Computed values

1. monoclinic Hf2Ti2P5 (C2/m): HSE06 (remark: doubtful: it includes the strain energy of another functional's geometry) alloy formation enthalpy from the I4/m parent compounds Ti4P5 and Hf4P5 27.46 meV per atom
2. monoclinic FeRhCo2N (P2/m): PBEsol density of electronic states g(E) within roughly 0.4 eV on either side of the Fermi level 1.045 states/eV per atom, spin polarization near E_F -31.64 %, highest spin magnetic moment among all atomic sites 2.441 Bohr magnetons